Calculations on the reaction NiCp2* + H* → Ni(Cp)* + CpH* on Ni(111) with RPBE//rev-vdW-DF2 (remark: this method puts whole depositions too far uphill) yield a reaction energy relative to isolated adsorbed species, without coadsorbate interactions of -1.00 eV. Calculations on Co(PF3)* → Co* + PF3* on the Co/Si-terminated CoSi2(110) surface with optB88-vdW//rev-vdW-DF2 (remark: the same calculation in rev-vdW-DF2 missed its lab check) yield a reaction barrier measured from the adsorbed reactant of 0.83 eV. With hybrid DFT (HSE06), we obtain for a complex of oxygen-site nitrogen and indium-site zinc in bixbyite In2O3 [#206] (charge +1, spin 1/2, on the In site with 6 O at a mean 2.19 Å, about C1 symmetry, nucleus: In with 5 O at 2.12 to 2.24 Å and 1 N at 2.29 Å, 2.29 Å from the atom with the most spin) an atomic spin population (Voronoi partitioning) of -0.002 electrons, an integrated s spin density inside the atomic PAW sphere of -0.004 electrons, a spin-up minus spin-down p occupation in the atom's PAW sphere of -0.002 electrons and an integrated d spin density inside the atomic PAW sphere of 0.002 electrons. Calculations on an unsupported 3.21-nm-thick nanosheet with (001) faces, made of Al-Ti compound Al3Ti [#139] (D022 structure, 15 atomic layers, both faces Al-terminated) with DFT (r2SCAN) (remark: not checked against measurements) yield an energy ΔE above the bulk crystal at T = 0 K with Al metal as the reservoir for atoms in excess of stoichiometry of 0.081 eV atom⁻¹ and an E_excess/A_nominal at 0 K (surplus atoms vs. metallic Al) of 1.34 J/m².